Simulation summary

crystal & symmetry & method & result \\
\hline
BiCo2GaO5 & Pca2_1, #29 & r²SCAN+U+rVV10 & atomic volume 12.9 Å^3/atom \\
NiIn3O6 & P-1, #2 & r²SCAN+U & D_calc 6.91 g/cm³; signed distance to the hull of all other phases (positive above) 68 meV atom⁻¹; density of states at the Fermi level 0.07 per eV per atom \\
MnFeF5 & Immm & r²SCAN+U & calculated band-gap energy 2.17 eV \\
YRhTiO5 & C2/c, #15 & r2SCAN meta-GGA & heat of formation -2.65 eV/atom \\